First-principles data

Within finite-field PBEsol, those unreacted Si-H bonds that were held in place (8 per cell) around the step Ga(CH3)3(g) → Ga(CH3)2* + CH3* (at two bonded surface atoms (bare Si and bare Si)) on otherwise H-covered Si(110) (1.3 nm² cell) (remark: not checked against measurements; the product may have lower forms; each bond is taken as a local mode) is found to have a summed infrared intensity of their stretches (after the step, field normal to the surface) of 46 km/mol.
Those unreacted O-H bonds that were held in place (1 per cell) around the step O-H* + O-HfBr3* → (O)2HfBr2* + HBr (earlier: HfBr4 binds at O-H and loses Br as HBr) on amorphous SiO2 with 4.1 OH/nm² (1.5 nm² cell) was studied in finite-field PBEsol (remark: not checked against measurements; one small patch, and a learned potential made the glass; the product may have lower forms; each bond is taken as a local mode), where its summed infrared intensity of their stretches (after the step, field normal to the surface) equals 1 km/mol.
Within finite-field PBEsol, those unreacted Ge-H bonds that were held in place (7 per cell) around the step Ge-H* + SiMe3(NMe2) → Ge-SiMe3* + HNMe2 on H-terminated Ge(100)-(2×1) (one H per dimer atom) (1.3 nm² cell) (remark: not checked against measurements; the product may have lower forms; each bond is taken as a local mode) is found to have a summed infrared intensity of their stretches (after the step, field normal to the surface) of 146 km/mol.